r2SCAN run on EuHfO3Cl (C2/m) finished: saturation magnetic polarisation J_s = 0.69 T